DFT results

Formula	Symmetry	System	Theory	Lattice constant a [Å]	Lattice constant b [Å]	Lattice constant c [Å]	Density [g/cm³]	Mean distance to the nearest neighbour [Å]	Shortest distance from Ce to its first shell of neighbours [Å]
Ce2ZrO6	Immm	(100)-plane biaxial strain: +0.5%	DFT (PBE)	3.780	5.377	11.36	6.723	2.270	2.343